Computed values

r2SCAN+rVV10 predicts that Sn5AsTe4 (space group I4) has a minimum Sn–As interatomic distance of 2.79 Å and a minimum Sn–Te interatomic distance of 3.05 Å.
r2SCAN predicts that ClLa₃O₃ (space group R-3) has a minimum La–O interatomic distance of 2.38 Å and a minimum La–Cl interatomic distance of 3.16 Å.
r2SCAN+rVV10 gives C₈H₇F₃O (space group P2₁2₁2₁) a minimum H–O interatomic distance of 0.98 Å, a minimum C–H interatomic distance of 1.08 Å, a minimum C–F interatomic distance of 1.34 Å and a shortest C–C distance of 1.39 Å.
r2SCAN gives La2Ni5Ga3 (space group Ibam) a minimum Ni–Ga interatomic distance of 2.39 Å, a shortest Ni–Ni distance of 2.41 Å and a minimum La–Ni interatomic distance of 3.05 Å.
r2SCAN predicts that FeNi3Ge (space group C2/c) has a minimum Ni–Ge interatomic distance of 2.42 Å and a minimum Fe–Ni interatomic distance of 2.43 Å.
r2SCAN gives Ni4Zn5 (space group I4/mmm) a shortest Ni–Ni distance of 2.49 Å and a minimum Ni–Zn interatomic distance of 2.50 Å.
r2SCAN+rVV10 gives Ba₄Cl₂Ge₃S₉ (space group P6₃) a minimum Ge–S interatomic distance of 2.16 Å and a minimum Ba–Cl interatomic distance of 2.96 Å.
r2SCAN+rVV10 predicts that Ag₄Ge₂Te₅ (space group R-3m) has a minimum Ag–Te interatomic distance of 2.70 Å and a minimum Ge–Te interatomic distance of 2.96 Å.
r2SCAN predicts that the Zr-Ni-Al compound Zr₄Ni₂Al₅ (space group P2/m) has a shortest Ni–Ni distance of 2.51 Å, a minimum Ni–Al interatomic distance of 2.61 Å, a minimum Zr–Ni interatomic distance of 2.62 Å and a shortest Al–Al distance of 2.69 Å.
r2SCAN gives BeFO₄PRa (space group Cc) a minimum P–O interatomic distance of 1.52 Å, a minimum Be–F interatomic distance of 1.56 Å and a minimum Ra–O interatomic distance of 2.84 Å.
r2SCAN predicts that As₄Hf₂Ni₂Pd₂Ti (space group Pm) has a minimum Ni–As interatomic distance of 2.37 Å, a minimum Pd–As interatomic distance of 2.49 Å, a minimum Ti–As interatomic distance of 2.49 Å and a minimum Hf–As interatomic distance of 2.71 Å.
r2SCAN gives the barium magnesium silicide BaMg₄Si₃ (space group P4/mmm) a shortest Si–Si distance of 2.45 Å, a minimum Mg–Si interatomic distance of 2.75 Å and a minimum Ba–Si interatomic distance of 3.48 Å.
r2SCAN predicts that the iron aluminum silicide FeAl₆Si₂ (space group P-62m) has a minimum Fe–Al interatomic distance of 2.45 Å and a minimum Al–Si interatomic distance of 2.53 Å.
r2SCAN+rVV10 predicts that O₂₉P₈W₃ (space group P-3c1) has a minimum P–O interatomic distance of 1.44 Å and a minimum W–O interatomic distance of 1.89 Å.
r2SCAN gives the barium gold nitride Ba₁₂Au₆N (space group R-3) a minimum Ba–N interatomic distance of 2.81 Å and a minimum Ba–Au interatomic distance of 3.17 Å.
r2SCAN+rVV10 predicts that Gd₂(C₃H₂O₆)₃·6H₂O (space group R32) has a minimum H–O interatomic distance of 0.97 Å, a minimum C–O interatomic distance of 1.25 Å and a minimum Gd–O interatomic distance of 2.36 Å.